Simulation summary

Formula & Symmetry & System & Method & Work function Φ [eV] \\
\hline
Mo$_2$S$_{10}$Ta$_2$W & Cm, #8 & free-standing 2D crystal, 2 layers & r2SCAN+D3(BJ) & 6.00 \\